{"formula": "amorphous InGaZnO4 (cooled at 3 K/ps)", "case": "O atom (neighbours Ga at 1.86 Å (which has 4 O), Ga at 1.89 Å (3 O), Zn at 1.96 Å (4 O); 2.89 Å from the defect) at an O vacancy (charge +1; the missing O was bonded to 1 Ga and 2 Zn; nearest metals Ga at 1.8 Å, Zn at 2.1 Å, Zn at 2.1 Å, Zn at 3.2 Å and Zn at 3.5 Å)", "xc": "HSE06 on r2SCAN geometries", "remark": "a learned potential made the glass; this form is never the stable one in HSE06", "s-orbital spin population in the atom's PAW sphere [electrons]": 0.008, "p-projected spin density integrated over the atomic PAW sphere [electrons]": 0.047}
{"formula": "non-crystalline Ga-Zn oxide of metal composition Ga:Zn = 1:1", "case": "O atom (neighbours Ga at 1.90 Å (which has 3 O), Zn at 1.93 Å (3 O), Zn at 2.03 Å (4 O), Zn at 2.22 Å (6 O); 2.54 Å from the defect) at an O vacancy (charge +1; the missing O was bonded to 2 Ga and 2 Zn; nearest metals Ga at 1.8 Å, Ga at 1.8 Å, Zn at 2.3 Å, Zn at 2.4 Å and Zn at 3.5 Å)", "xc": "HSE06 on r2SCAN geometries", "remark": "a learned potential made the glass; this form is never the stable one in HSE06", "s-orbital spin population in the atom's PAW sphere [electrons]": 0.009, "p-projected spin density integrated over the atomic PAW sphere [electrons]": 0.080}
{"formula": "a-InGaZnO (In:Ga:Zn = 1:1:2)", "case": "O atom (neighbours Ga at 1.94 Å (which has 4 O), Zn at 1.94 Å (4 O), Zn at 2.03 Å (4 O); 2.32 Å from the defect) at interstitial H (charge 0; as H on metal; nearest metals Zn at 1.8 Å, Zn at 1.8 Å, Ga at 2.5 Å, Zn at 2.9 Å and Zn at 3.0 Å)", "xc": "HSE06 on r2SCAN geometries", "remark": "a learned potential made the glass; the structure isn't a minimum in HSE06; this form is never the stable one in HSE06", "s-orbital spin population in the atom's PAW sphere [electrons]": 0.005, "p-projected spin density integrated over the atomic PAW sphere [electrons]": 0.152}
{"formula": "amorphous-phase Ga2O3", "case": "Ga atom (neighbours O at 1.87, 1.93, 1.96, 1.96 and 2.19 Å; nearest metal Ga at 2.96 Å; 4.47 Å from the defect) at an O vacancy holding two H (charge +1; as one H on metal and a hydroxyl; the missing O was bonded to 3 Ga; nearest metals Ga at 1.9 Å, Ga at 1.9 Å, Ga at 2.5 Å, Ga at 3.3 Å and Ga at 3.5 Å)", "xc": "HSE06 on r2SCAN geometries", "remark": "a learned potential made the glass; this form is never the stable one in HSE06", "s-orbital spin population in the atom's PAW sphere [electrons]": 0.004, "p-projected spin density integrated over the atomic PAW sphere [electrons]": 0.001, "n_d↑ − n_d↓ in the atom's PAW sphere [electrons]": 0.001}
{"formula": "amorphous Ga-Zn oxide (Ga:Zn = 2:1)", "case": "O atom (neighbours Ga at 1.90 Å (which has 4 O), Ga at 1.91 Å (3 O), Ga at 1.94 Å (4 O); 2.68 Å from the defect) at an O vacancy holding one H (charge 0; as H on metal; the missing O was bonded to 2 Ga and 1 Zn; nearest metals Zn at 1.9 Å, Ga at 2.0 Å, Ga at 2.5 Å, Ga at 2.7 Å and Ga at 3.2 Å)", "xc": "LAK on r2SCAN geometries", "remark": "a learned potential made the glass; this form is never the stable one in HSE06", "s-orbital spin population in the atom's PAW sphere [electrons]": 0.008, "p-projected spin density integrated over the atomic PAW sphere [electrons]": 0.072}
{"formula": "a-InGaZnO (In:Ga:Zn = 1:3:2)", "case": "Ga atom (neighbours O at 1.79, 1.82 and 1.83 Å; nearest metal In at 2.87 Å; 2.52 Å from the defect) with the most spin in its sphere at an O vacancy holding one H (charge 0; as H on metal; the missing O was bonded to 2 Ga and 1 Zn; nearest metals Ga at 1.9 Å, Zn at 1.9 Å, Ga at 2.5 Å, Ga at 3.2 Å and In at 3.4 Å)", "xc": "LAK on r2SCAN geometries", "remark": "a learned potential made the glass; this form is never the stable one in HSE06", "s-orbital spin population in the atom's PAW sphere [electrons]": 0.058, "p-projected spin density integrated over the atomic PAW sphere [electrons]": 0.080, "n_d↑ − n_d↓ in the atom's PAW sphere [electrons]": 0.015}